Computed values

* adsorbate-free Mo(110), surface Mo atom (bonded to H and 10 Mo, and to Si of the adsorbate; level with the adsorbate-free surface's top heavy atom) beside the adsorbed product of the step SiH2Cl* → SiH2* + Cl* (earlier: SiH2Cl2 dissociates at its bond to Cl), adsorbate coverage of 0.89 per nm²: RPBE ΔSCF on r²SCAN+rVV10 geometries (remark: its lab check passed, but had no case like this; the product may have lower forms) Mo 3d5/2 binding energy (referenced to the Fermi level, calibrated to one measured line) 227.63 eV, E_B(Mo 3d5/2) − E_B(substrate Mo 3d5/2) -0.27 eV